DFT results

crystal & theory & net spin moment [μB per atom] \\
\hline
Tl-2212 (Tl-2212) & vdW-DF-cx & 0.00 \\